Computed values

With r2SCAN meta-GGA, we obtain for LiHf2S3 in Fddd, #70 a net magnetic moment of 0.00 μB per atom.

With r2SCAN+rVV10, we obtain for CaHf2N3 in P6_3/mmc, #194 a net magnetic moment of 0.00 μB per atom.

With r2SCANh, we obtain for Li6Cu4Be5Sn4SiS20 in I-4, #82 a net magnetic moment of 0.00 μB per atom.

Calculations on RaZnAlSbTe2 in P222_1, #17 with r2SCAN+D4 yield a net magnetic moment of 0.00 μB per atom.

With r2SCAN meta-GGA, we obtain for RbTaSb2 in C2/c, #15 a net magnetic moment of 0.00 μB per atom.

Calculations on CoMnSiO4 in Pnma, #62 with r2SCAN+U yield a net magnetic moment of 0.00 μB per atom.

With r2SCAN meta-GGA, we obtain for V2Cd2C in P-3m1, #164 a net magnetic moment of 0.00 μB per atom.

Calculations on ScF3 in Pnma with r2SCAN meta-GGA yield a net magnetic moment of 0.00 μB per atom.

Calculations on La2MgO4 in P4/nmm, #129 with HSE06 hybrid DFT yield a net magnetic moment of 0.00 μB per atom.

Calculations on Ta8Zn3 in C2/m, #12 with r2SCAN meta-GGA yield a net magnetic moment of 0.00 μB per atom.

Calculations on HgAl2O4 in Fd-3m, #227 with r2SCAN+rVV10 yield a net magnetic moment of 0.00 μB per atom.

Calculations on Al2O3 (aluminum(III) oxide) in P-31m, #162 with r2SCAN meta-GGA yield a net magnetic moment of 0.00 μB per atom.

Calculations on YAlSb in P4/nmm, #129 with r2SCAN meta-GGA yield a net magnetic moment of 0.00 μB per atom.

Calculations on Nb2Au2C in P-3m1, #164 with r2SCAN meta-GGA yield a net magnetic moment of 0.00 μB per atom.

With r2SCAN meta-GGA, we obtain for rocksalt germanium(II) telluride a net magnetic moment of 0.00 μB per atom.

With r2SCAN+rVV10, we obtain for γ-BIBO a net magnetic moment of 0.00 μB per atom.

With r2SCAN meta-GGA, we obtain for Ag7AuSi2O8 in P1, #1 a net magnetic moment of 0.00 μB per atom.

Calculations on Dy2Os2Sn in C2/c with DFT (PBEsol) (remark: 4f moments left out) yield a net magnetic moment of 0.00 μB per atom.

Calculations on In4SbP3 in I-42m, #121 with r2SCAN+rVV10 yield a net magnetic moment of 0.00 μB per atom.

Calculations on K40Cu7GaO16Se8 in Imm2 with HSE06 hybrid DFT yield a net magnetic moment of 0.00 μB per atom.

With r2SCAN meta-GGA, we obtain for Al2S3 in Cc a net magnetic moment of 0.00 μB per atom.

Calculations on GdGaAl34N36 in P3m1, #156 with r2SCAN meta-GGA (remark: the magnetic order is undecided) yield a net magnetic moment of 0.10 μB per atom.

With r2SCAN meta-GGA, we obtain for Na3CrGe12Te16 in R3m, #160 (remark: the magnetic order is undecided) a net magnetic moment of 0.00 μB per atom.

Calculations on Cs2PrTe2Br in P-3m1, #164 with r2SCAN+rVV10 (remark: 4f moments left out) yield a net magnetic moment of 0.00 μB per atom.

With r2SCAN meta-GGA, we obtain for LiMgZnBeScSe5 in P1 a net magnetic moment of 0.00 μB per atom.

Calculations on Mg5TeSe3S in R3m with HSE06+D3 yield a net magnetic moment of 0.00 μB per atom.

With r2SCAN+rVV10, we obtain for CsHf16C12Sb8 in P-3m1, #164 a net magnetic moment of 0.00 μB per atom.

Calculations on Cs2ZrTi3O9 in P6_3/m, #176 with r2SCANh yield a net magnetic moment of 0.00 μB per atom.

With r2SCAN meta-GGA, we obtain for Zr2TaWC4 in P6_3/mmc, #194 a net magnetic moment of 0.00 μB per atom.

With r2SCAN meta-GGA, we obtain for Y5Pd2Cu2 in I4/mmm, #139 (remark: the magnetic order is undecided) a net magnetic moment of 0.13 μB per atom.

With HSE06 hybrid DFT, we obtain for CuV2O6 (copper(II) metavanadate) in Cmmm, #65 (remark: the magnetic order is undecided) a net magnetic moment of 0.00 μB per atom.

With r2SCAN meta-GGA, we obtain for Ba6Lu2Al4O15 in P2/c, #13 a net magnetic moment of 0.00 μB per atom.